1. gas-phase reaction in which H<sub>2</sub>S adds oxidatively to the acetylacetonato complex Ir(acac)(CO)<sub>2</sub> to produce IrH(acac)(SH)(CO)<sub>2</sub>, acac: acetylacetonate: ωB97X-D3(BJ) net charge on the Ir atom in reactant 1 by Hirshfeld partitioning 0.09 e, r(S-H) for the reacting bond of reactant 2 1.34 Å, MBO(S–H) for the reacting bond in the second reactant 0.99, Hirshfeld partial charge on the S atom of the second reactant -0.13 e